Simulation summary

At the PET-OMAD-S (machine-learned potential) level, MgHgPb2P4 (I-4) shows a formation energy of 0.1 eV/atom.
At the r2SCAN+D3(BJ) level, Ti3ZrSe8 (No. 166) shows a formation energy of -1.3 eV/atom.
According to hybrid DFT (HSE06), LiGeNO (Pmmn) (remark: doubtful: it includes the strain energy of another functional's geometry) has a formation energy of -1.0 eV/atom.
At the DFT (r2SCAN) level, Sc5ZrC3 (No. 8) shows a formation energy of -0.7 eV/atom.
According to DFT (LDA), AgPt2Zn2Ga2 (R-3m) (remark: doubtful: it includes the strain energy of another functional's geometry) has a formation energy of -0.4 eV/atom.
According to DFT (PBEsol), AlZn2Ta (No. 123) has a formation energy of -0.2 eV/atom.
According to rev-vdW-DF2, Mo4C3 (No. 139) (remark: doubtful: it includes the strain energy of another functional's geometry) has a formation energy of -0.1 eV/atom.
According to PET-OMat-S (machine-learned potential), RuSrGe3 (No. 107) has a formation energy of -0.4 eV/atom.
According to DFT (r2SCAN), SrLiP (No. 187) has a formation energy of -1.1 eV/atom.
At the r2SCAN+SOC level, Ga2AgLiSe4 (No. 82) shows a formation energy of -0.8 eV/atom.
According to r2SCAN+D3(BJ)-ATM, FrYSe2 (R-3m) has a formation energy of -2.0 eV/atom.
According to DFT (r2SCAN), Mg2HgS2Se (No. 160) has a formation energy of -1.2 eV/atom.
At the MS-PBEl level, HfTaCu (P4/nmm) shows a formation energy of -0.1 eV/atom.
According to PET-OMAD-S (machine-learned potential), Li3HfZr2Se6 (P-31m) has a formation energy of -1.4 eV/atom.
According to MS2, GaCdRhIr (No. 216) (remark: doubtful: it includes the strain energy of another functional's geometry) has a formation energy of -0.2 eV/atom.
At the RPA@r2SCAN level, Al2CO (aluminum monoxycarbide) (No. 115) shows a formation energy of -1.5 eV/atom.
According to hybrid DFT (HSE06), Hg3MgS3Te (No. 31) has a formation energy of -0.5 eV/atom.
At the DFT (r2SCAN) level, Al2Ni2Co4NbTi3 (No. 8) shows a formation energy of -0.3 eV/atom.
According to rev-vdW-DF2, NbV2CN2 (No. 44) (remark: doubtful: it includes the strain energy of another functional's geometry) has a formation energy of -0.9 eV/atom.
At the AM05 level, V2Ru3 (I4/mmm) (remark: doubtful: it includes the strain energy of another functional's geometry) shows a formation energy of -0.1 eV/atom.
According to DFT (LDA), In5AlAs6 (P-4m2) has a formation energy of -0.2 eV/atom.
At the hybrid DFT (HSE06) level, Ga2PdPtZr2 (No. 187) (remark: doubtful: it includes the strain energy of another functional's geometry) shows a formation energy of -1.0 eV/atom.
According to hybrid DFT (HSE06), PtMo2Ti (No. 131) (remark: doubtful: it includes the strain energy of another functional's geometry) has a formation energy of -0.3 eV/atom.
At the vdW-DF2 level, PbCdSe2 (No. 123) shows a formation energy of -0.6 eV/atom.
According to r2SCAN+D3(BJ)-ATM, SnHg2CdTe4 (No. 82) has a formation energy of -0.2 eV/atom.
At the DFT (PBEsol) level, LiAlS2 (lithium aluminum disulfide) (No. 164) shows a formation energy of -1.3 eV/atom.
At the MACE-MPA-0 (machine-learned potential) level, CrNb3 (No. 71) shows a formation energy of 0.1 eV/atom.
According to DFT (r2SCAN), AlHf4C2Se (No. 187) has a formation energy of -1.1 eV/atom.
At the hybrid DFT (HSE06) level, AlTi5 (No. 65) shows a formation energy of -0.1 eV/atom.
At the SCAN+rVV10 level, Al3Cu3Ir2 (No. 189) (remark: doubtful: it includes the strain energy of another functional's geometry) shows a formation energy of -0.5 eV/atom.
According to PET-MAD-S 1.6 (machine-learned potential), In4As3P (Cm) has a formation energy of -0.4 eV/atom.
At the PET-OMAD-S+D3(BJ) (machine-learned potential) level, Al2P2SeS5 (Cm) shows a formation energy of -0.6 eV/atom.